Calculated properties

1. Sr2ScVO5 (space group Ima2): DFT-r2SCAN net moment 0.22 μB/atom
2. monoclinic Hf<sub>2</sub>O<sub>8</sub>TiV (space group Cm): LDA+U net moment 0.08 μB/atom